Calculated properties

Ru1 V5 W4 [No. 123]
functional: r²SCAN
volume: 14.2 Å^3/atom

Cl6 Hg1 K1 U1 [No. 163]
functional: r²SCAN+rVV10
volume: 34.6 Å^3/atom

Au1 Ca2 Ga1 [No. 11]
functional: r²SCAN
volume: 25.9 Å^3/atom

Hf4 Pd3 Rh1 [No. 6]
functional: r²SCAN
volume: 18.3 Å^3/atom

YRuSi2 [P21/m]
functional: r²SCAN
volume: 17.6 Å^3/atom

Ca1 H7 Na5 [No. 63]
functional: r²SCAN
volume: 13.6 Å^3/atom

SmDyCF2 [P3m1]
functional: r²SCAN
volume: 15.2 Å^3/atom

Bi2 K1 O6 Sb1 [No. 146]
functional: r²SCAN
volume: 15.8 Å^3/atom